Computed values

Ba$_6$SnGeO$_2$ in Fm$\bar{3}$m by DFT-r2SCAN -> cell volume per atom 31.9 Å^3/atom
Sc$_2$PbSnO$_6$ in R3, biaxial ε$_∥$ = +2%, (0001) plane by DFT-PBEsol -> strain energy E$_s$ 9.320 meV per atom, mean in-plane stress (negative in compression) 5.708 GPa